Computed values

## TiNb3 (space group Fm-3m)
DFT-PBE results
theoretical E_g: 0.00 eV

## Th2SeS3 (space group Pmc21)
rev-vdW-DF2 results
magnetic moment per atom: 0.00 μ_B/atom

## SrCaGe (space group Pnma)
DFT (r2SCAN) results
density: 3.58 g/cm³
energy relative to competing phases: 98 meV per atom
energy of cohesion: 3.22 eV atom⁻¹

## LiCu3ZrSe4 (space group P-43m)
DFT (r2SCAN) results
theoretical E_g: 1.94 eV

## NaCoVSiO6 (space group C2)
r2SCAN+U results
remark: the magnetic order is undecided
magnetic moment per atom: 0.30 μ_B/atom

## La2Cu2In (space group P4/mbm)
DFT (r2SCAN) results
density: 7.11 g/cm³
energy relative to competing phases: 0 meV per atom
energy of cohesion: 3.98 eV atom⁻¹
D(E_F): 0.69 per eV per atom

## Gd3Bi3O8Cl2 (space group P4mm)
DFT-PBE results
magnetic moment per atom: 0.44 μ_B/atom

## Sn2O2F9 (space group Immm)
DFT-PBE results
density: 3.61 g/cm³
energy relative to competing phases: -45 meV per atom
energy of cohesion: 3.63 eV atom⁻¹

## Mg7Fe3O10 (space group P4/mmm)
r2SCAN+U results
magnetic moment per atom: 0.00 μ_B/atom

## In4SbP3 (space group I-42m)
DFT (r2SCAN) results
magnetic moment per atom: 0.00 μ_B/atom

## Sb2SeS2 (space group P21)
r2SCAN+rVV10 results
density: 4.55 g/cm³
energy of cohesion: 3.15 eV atom⁻¹

## CsRh2Sb2 (space group I4/mmm)
DFT (r2SCAN) results
density: 6.89 g/cm³
energy relative to competing phases: -88 meV per atom
energy of cohesion: 3.91 eV atom⁻¹
D(E_F): 0.30 per eV per atom

## Sc2Mg3Ni2 (space group Cmmm)
DFT (r2SCAN) results
bulk modulus: 59 GPa

## KPb5F11 (space group Amm2)
DFT (r2SCAN) results
theoretical E_g: 3.76 eV

## Li2ReP (space group P4/nmm)
DFT (r2SCAN) results
formation energy: -0.28 eV atom⁻¹

## KRh2SbTe3 (space group Pm)
DFT (r2SCAN) results
formation energy: -0.50 eV atom⁻¹

## InAlSb2 (space group P-4m2)
DFT (r2SCAN) results
magnetic moment per atom: 0.00 μ_B/atom

## LiAlF4 (space group Pnc2)
hybrid DFT (HSE06) results
theoretical direct band gap: 10.09 eV
density: 3.13 g/cm³
energy relative to competing phases: 32 meV per atom

## LiMg2Ir3 (space group P-62m)
DFT (r2SCAN) results
formation energy: -0.27 eV atom⁻¹

## rubidium hexafluorosilicate (Rb2SiF6) (space group P-3m1)
DFT (r2SCAN) results
formation energy: -3.42 eV atom⁻¹
experiment: Rb2SiF6 (Fm-3m): formation enthalpy -678.4 kcal/mol (298 K)

## Cr2ClF5 (space group Pmn21)
r2SCAN+U results
largest local moment: 2.41 Bohr magnetons
spontaneous magnetization: 0.00 T
magnetic energy difference ΔE = E_other − E_FM (lowest-energy other order): -21 meV per magnetic atom

## Lu6NiGa2 (space group Immm)
DFT (r2SCAN) results
density: 9.83 g/cm³
energy relative to competing phases: 18 meV per atom
energy of cohesion: 4.47 eV atom⁻¹
D(E_F): 0.66 per eV per atom

## RbBiO2 (space group C2/c)
r2SCAN+rVV10 results
magnetic moment per atom: 0.00 μ_B/atom

## B2 LaZn (211) surface
DFT (r2SCAN) results
WF: 3.06 eV

## LiNi2O4 (space group P2/m)
r2SCAN+U results
formation energy: -1.19 eV atom⁻¹

## perovskite NaOsO3, NSP calculation
DFT (r2SCAN) results
density: 8.08 g/cm³
energy of cohesion: 4.93 eV atom⁻¹
D(E_F): 0.61 per eV per atom

## LiPrPtSn (space group Pnnm)
hybrid DFT (HSE06) results
remark: 4f levels left out
theoretical E_g: 0.00 eV

## Cs2KBP2 (space group R-3m)
G0W0 with the Bethe-Salpeter equation (from r2SCAN) results
remark: estimated for the indirect exciton, with the direct one at 2.72 eV
theoretical G0W0+BSE optical gap: 2.52 eV

## RuSbO4 (space group I41md)
DFT (r2SCAN) results
maximal altermagnetic spin-splitting energy: 0.46 eV
avg. altermagnetic splitting ΔE_avg: 0.089 eV
stabilization energy of the best altermagnetic state over the best non-altermagnetic state: 5.1 meV per magnetic atom

## ScNbGe (space group Pnma)
DFT (r2SCAN) results
mean atomic volume: 18.9 Å3/atom

## KCo2ScO4 (space group P-3m1)
r2SCAN+rVV10 results
largest local moment: 2.32 Bohr magnetons
spontaneous magnetization: 0.00 T
magnetic energy difference ΔE = E_other − E_FM (lowest-energy other order): -62 meV per magnetic atom

## Ta4V2N3 (space group C2/m)
DFT-PBEsol results
magnetic moment per atom: 0.00 μ_B/atom